Computed values

According to hybrid DFT (HSE06), a neutral He interstitial in La2Zn5Al3 (space group P-4m2) (30-atom cell, from the pure elements) (remark: doubtful: it includes the strain energy of another functional's geometry) has a ΔE<sub>f</sub> of 1.91 eV.

At the DFT (PBEsol) level, a neutral Xe interstitial in CaFeSbO5 (space group C2/c) (32-atom cell, from the pure elements) shows a ΔE<sub>f</sub> of 4.45 eV.

At the rVV10 level, a neutral W vacancy in Nb2WS5Se (space group Cm) (36-atom cell, from the pure elements) shows a ΔE<sub>f</sub> of 4.62 eV.

At the TM level, a neutral native phosphorus interstitial (P<sub>i</sub>) in ordered In<sub>0.25</sub>Al<sub>0.75</sub>P (space group No. 115) (64-atom simulation cell, with respect to the elemental phases) (remark: doubtful: it includes the strain energy of another functional's geometry) shows a ΔE<sub>f</sub> of 2.96 eV.

According to LAK, a neutral titanium-on-antimony antisite defect (Ti<sub>Sb</sub>) in Ti<sub>4</sub>N<sub>2</sub>PSb (space group No. 187) (32-atom simulation cell, with respect to the elemental phases) (remark: doubtful: it includes the strain energy of another functional's geometry) has a ΔE<sub>f</sub> of 0.00 eV.

At the DFT (PBEsol) level, a neutral vacancy on the antimony sublattice (V<sub>Sb</sub>) (site 1 of 2) in Sc<sub>4</sub>Sb<sub>2</sub>PS (space group No. 10) (32-atom simulation cell, with respect to the elemental phases) shows a ΔE<sub>f</sub> of 2.31 eV.

At the GAM level, a neutral vacancy on the oxygen sublattice (V<sub>O</sub>) (site 4 of 5) in FeZnPO<sub>5</sub> (space group No. 2) (32-atom simulation cell, with respect to the elemental phases) (remark: doubtful: it includes the strain energy of another functional's geometry) shows a ΔE<sub>f</sub> of 3.72 eV.

At the r²SCAN+D3(BJ) level, a neutral vacancy on the lutetium sublattice (V<sub>Lu</sub>) in LuRbO<sub>2</sub> (space group No. 194) (32-atom simulation cell, with respect to the elemental phases) shows a ΔE<sub>f</sub> of 13.38 eV.

According to PET-MAD-S 1.6 (machine-learned potential), a neutral vacancy on the vanadium sublattice (v<sub>V</sub>) in Al<sub>3</sub>VZr<sub>2</sub> (space group No. 166) (24-atom simulation cell, with respect to the elemental phases) has a ΔE<sub>f</sub> of 1.63 eV.

At the SevenNet-l3i5 (machine-learned potential) level, a neutral vacancy on the indium sublattice (V<sub>In</sub>) in ordered Zr<sub>3</sub>In<sub>0.5</sub>Al<sub>0.5</sub> (space group No. 200) (32-atom simulation cell, with respect to the elemental phases) shows a ΔE<sub>f</sub> of 2.54 eV.

According to TM, neutral hydrogen at an interstitial site (H<sub>i</sub>) in AlTi<sub>8</sub>C<sub>4</sub> (space group No. 12) (26-atom simulation cell, with respect to the elemental phases) (remark: doubtful: it includes the strain energy of another functional's geometry) has a ΔE<sub>f</sub> of -0.61 eV.

According to PET-MAD-S 1.6 (machine-learned potential), a neutral tantalum-on-molybdenum antisite defect (Ta<sub>Mo</sub>) (next to 4 Mo and 4 Ta) in ordered Ta<sub>0.5</sub>Nb<sub>0.5</sub>Mo (space group No. 47) (32-atom simulation cell, with respect to the elemental phases) has a ΔE<sub>f</sub> of 0.00 eV.

At the DFT (r2SCAN) level, a neutral titanium-on-hafnium antisite defect (Ti<sub>Hf</sub>) in ordered Hf<sub>0.5</sub>Ti<sub>1.5</sub>C (space group No. 194) (48-atom simulation cell, with respect to the elemental phases) shows a ΔE<sub>f</sub> of 0.05 eV.

At the r²SCAN+D3(BJ)+SOC level, a neutral lanthanum-on-strontium antisite defect (La<sub>Sr</sub>) (next to 1 La, 12 Pt and 3 Sr) in Pt<sub>8</sub>LaSr<sub>3</sub> (space group No. 8) (36-atom simulation cell, with respect to the elemental phases) (remark: doubtful: it includes the strain energy of another functional's geometry) shows a ΔE<sub>f</sub> of -0.68 eV.

At the r²SCAN+D3(BJ) level, a neutral vacancy on the gallium sublattice (V<sub>Ga</sub>) (next to 1 N) in Ga<sub>3</sub>N<sub>2</sub>P (space group No. 156) (24-atom simulation cell, with respect to the elemental phases) shows a ΔE<sub>f</sub> of 1.75 eV.

At the DFT (PBEsol) level, a neutral Cd vacancy (site 3 of 3) in Cd3Zn4Te7 (space group P1) (42-atom cell, from the pure elements) shows a ΔE<sub>f</sub> of 2.31 eV.